| Compound | Symmetry | Case | Theory | Remark | Result |
|---|---|---|---|---|---|
| Al(C$_2$H$_5$)Br adsorbate on D0₂₃-type ZrAl$_3$(110), Al termination | - | - | RPBE//rev-vdW-DF2 | the same calculation in rev-vdW-DF2 missed its lab check | E$_f$ (vs. Al(s), HBr(g), CH$_4$(g), H$_2$(g)) -0.18 eV |
| silicon vacancy close to the Si(001)/Al$_2$O$_3$ interface | - | 0.4 Å into the Si from interface 2, the lower (001) face of Si against Al2O3, at a site bonded to 2 O + 2 Si, Fermi level at the VBM of Si, against Si | r2SCAN meta-GGA | one site in one model; includes a wider rearrangement of the stack; not checked against measurements | formation energy of the -2 charge state 3.88 eV |
| O_i defect in amorphous In-Ga-Zn oxide, cation ratio In:Ga:Zn = 1:1:2 | - | at a site where it rests at charge 0 as a peroxide ion, with O bonded to Ga at 1.93 Å, Zn at 2.04 Å, and O bonded to Ga at 1.89 Å, Zn at 1.97 Å, Fermi level at the conduction band minimum, against ½O2 | HISS | a learned potential made the glass; not checked against measurements, and a related check on crystals missed; one site in one model | energy required to form the defect in charge state -2 -2.61 eV |
| SiHI$_2$ adsorbed on Si-terminated NiSi$_2$(111) precovered with 8.7 Cl per nm² | - | 1.15 nm² cell | optB88-vdW//rev-vdW-DF2 | the same calculation in rev-vdW-DF2 missed its lab check on clean surfaces; the surface itself rearranges; an adsorbed state may be short-lived | formation energy relative to HI(g), SiH$_4$(g) and H$_2$(g) -0.78 eV; coverage-induced change in adsorption energy from the clean surface (positive if weaker) 1.80 eV |
| CHOH* on F-precovered Ir(211), 12.8 F nm⁻² | - | 1.09 nm² cell | optB88-vdW//rev-vdW-DF2 | the same calculation in rev-vdW-DF2 missed its lab check on clean surfaces | formation energy relative to CH$_4$(g), H$_2$O(g) and H$_2$(g) 0.29 eV; coverage-induced change in adsorption energy from the clean surface (positive if weaker) -0.18 eV |
| ZrSi$_2$ | Cmcm, #63 | neutral V$_{Zr}$, rich limits set by the pure elements or spontaneous vacancies, ignoring other compounds | optB86b-vdW on r²SCAN geometries | not checked against measurements | formation energy under Zr-rich conditions 3.44 eV; formation energy under Si-rich conditions 1.43 eV |
| CH2C(O)CHC(O)O adsorbed on Rh(100) | - | - | rev-vdW-DF2 | this method missed its lab check | formation energy relative to CH$_4$(g), H$_2$O(g) and H$_2$(g) 3.86 eV |
| interstitial O near the interface of amorphous Al2O3 on amorphous In3GaZn2O8 | - | 5.6 Å into the amorphous Al2O3 from interface 1, bonded to 1 Al + 1 O at charge 0, bonded to 3 Al at charge -2, Fermi level at the VBM of amorphous In3GaZn2O8, against O2 molecules | HSE06 hybrid DFT | one site in one model; not checked against measurements | formation energy of the 0 charge state 1.06 eV; formation energy of the -2 charge state 5.16 eV |
| C_i defect near the interface of nitrided SiO$_2$ on the (11$\bar{2}$0) face of 4H-SiC | - | 0.9 Å into the 4H-SiC from interface 2, bonded to 1 O at charge +2, bonded to 1 N + 3 Si at charge -2, Fermi level at the VBM of 4H-SiC, against graphite | HSE06 hybrid DFT | one site in one model; not checked against measurements | formation energy of the +1 charge state 4.04 eV; formation energy of the 0 charge state 5.06 eV; formation energy of the -1 charge state 7.90 eV |
| a Ga vacancy near the interface of pseudomorphic Al0.25Ga0.75N on GaN(0001) | - | 4.2 Å into the Al0.25Ga0.75N from interface 1, the Ga face, (0001), of GaN against Al0.25Ga0.75N, at a site bonded to 4 N, Fermi level at the VBM of GaN, against α-Ga | HISS | one site in one model; a broken-symmetry spin state; a hybrid's energy for a metal is a doubtful reference; not checked against measurements | formation energy of the +1 charge state 6.69 eV |
| [CH3][N]1[SiH2]2[N]([CH3])[C]12[CH3] adsorbed on Ni/Si-terminated NiSi(010) (axes b < a < c) | - | - | rev-vdW-DF2 | this method missed its lab check; a bond is so stretched that an adsorbate may be little more than its pieces; some starts fell apart, so it may be short-lived | ΔE$_{form}$ (ref. CH$_4$(g), NH$_3$(g), SiH$_4$(g), H$_2$(g)) 2.10 eV |
| AlH(Me-amd) adsorbed on Al/Cu-terminated η2-CuAl(001) (axes b < c < a) | - | Me-amd: N,N'-dimethylacetamidinate | optB88-vdW//rev-vdW-DF2 | the same calculation in rev-vdW-DF2 missed its lab check | E$_f$ (vs. Al(s), CH$_4$(g), NH$_3$(g), H$_2$(g)) 1.35 eV |
| near-interface V_O, a-Al$_2$O$_3$ on bixbyite In$_2$O$_3$(001) | - | 3.0 Å into the amorphous Al2O3 from interface 1, at a site bonded to 3 Al, Fermi level at the VBM of bixbyite In2O3, against O2 molecules | HSE06 hybrid DFT | one site in one model; not converged with the cell's size; a lower structure may be missing; not checked against measurements | formation energy of the +2 charge state -1.88 eV |
| nitrogen incorporated in place of oxygen in an amorphous Ga-Zn-O network (Ga-to-Zn ratio of 1 to 2) | - | at an O site originally bonded to Ga at 1.77 Å, Zn at 1.90 Å, Zn at 1.96 Å, Fermi level at the conduction band minimum, against ½N2 and ½O2 | r2SCAN meta-GGA | a learned potential made the glass; not checked against measurements, and a related check on crystals missed; a single hole may be bound too weakly; one site in one model | energy required to form the defect in charge state 0 4.48 eV |
| O vacancy near the SiO$_2$/Si$_{0.5}$Ge$_{0.5}$(001) interface, Si$_{0.5}$Ge$_{0.5}$ coherently strained to Si | - | 1.8 Å into the amorphous SiO2 from interface 1, at a site bonded to 2 Si, Fermi level at the VBM of Si0.5Ge0.5, against O2 molecules | HSE06 hybrid DFT | one site in one model; not checked against measurements | formation energy of the 0 charge state 5.13 eV |
| Al(CH$_3$)$_2$ adsorbate on the Al termination of RuAl(100) with an existing CO adlayer (11.2 CO nm⁻²) | - | 1.07 nm² cell | optB88-vdW//rev-vdW-DF2 | the same calculation in rev-vdW-DF2 missed its lab check on clean surfaces; the layer rearranges into a higher form than its reference, and a lower one may exist; an adsorbed state may be short-lived | ΔE$_f$ (vs. Al(s), CH$_4$(g), H$_2$(g)) 2.18 eV |
| Mo(PF$_3$)$_5$ on Si-terminated Mo$_5$Si$_3$(110) | - | - | optB88-vdW//rev-vdW-DF2 | the same calculation in rev-vdW-DF2 missed its lab check | E$_f$ (vs. Mo(s), HF(g), PH$_3$(g), H$_2$(g)) -11.11 eV |
| interstitial hydrogen near the interface of an Al$_2$O$_3$ layer on In-terminated InP(001) | - | 0.7 Å into the amorphous Al2O3 from interface 2, the lower cation-terminated (001) face of InP against Al2O3, bonded to 1 O at charge +1, bonded to 1 In at charge -1, Fermi level at the VBM of InP, against H2 molecules | HISS | one site in one model; not checked against measurements | formation energy of the -1 charge state 2.18 eV |
| NiCl/NiAl(110) adsorption system (Al/Ni-terminated, 7.5 CH$_3$/nm² preadsorbed) | - | 0.94 nm² cell | r²SCAN+rVV10//rev-vdW-DF2 | the same calculation in rev-vdW-DF2 missed its lab check on clean surfaces; the layer rearranges into a lower form than its reference; an adsorbed state may be short-lived | ΔE$_f$ (vs. Ni(s), HCl(g), H$_2$(g)) -0.55 eV; coverage-induced change in adsorption energy from the clean surface (positive if weaker) -0.16 eV |
| near-interface Zn_Hf in an a-HfO$_2$/a-InGa$_3$Zn$_2$O$_8$ stack | - | 2.5 Å into the amorphous HfO2 from interface 2, at a site bonded to 6 O, Fermi level at the VBM of amorphous InGa3Zn2O8, against hcp Zn and hcp Hf | HISS | one site in one model; includes a wider rearrangement of the stack; a hybrid's energy for a metal is a doubtful reference; not checked against measurements | formation energy of the +3 charge state 3.51 eV; formation energy of the +2 charge state 4.87 eV; formation energy of the +1 charge state 7.05 eV |
| interstitial O near the interface of nitrided SiO2 on Si(110) | - | 1.9 Å into the Si from interface 1, bonded to 2 Si at charge 0, Fermi level at the VBM of Si, against O2 molecules | r2SCAN meta-GGA | one site in one model; not checked against measurements | formation energy of the 0 charge state -2.89 eV |
| SiH$_3$/PtSi(011) (b < a < c setting, Si-terminated) with 5.1 F/nm² preadsorbed | - | 1.58 nm² cell | RPBE//rev-vdW-DF2 | the same calculation in rev-vdW-DF2 missed its lab check on clean surfaces | formation energy with SiH$_4$(g) and H$_2$(g) as reference states 0.23 eV; coverage-induced change in adsorption energy from the clean surface (positive if weaker) 0.82 eV |
| cyclo-CCCHCH$_2$CHCCHCH adsorption structure on Pt(111) | - | - | optB88-vdW//rev-vdW-DF2 | the same calculation in rev-vdW-DF2 missed its lab check | formation energy with CH$_4$(g) and H$_2$(g) as reference states 8.69 eV |
| interstitial H atom near the interface of SiO$_2$ with GaN(1$\bar{1}$00) | - | 5.3 Å into the GaN from interface 1, bonded to 1 N at charge +1, bonded to 3 Ga at charge -1, Fermi level at the VBM of GaN, against H2 molecules | HISS | one site in one model; its depth differs with its charge; not checked against measurements | formation energy of the +1 charge state -1.05 eV |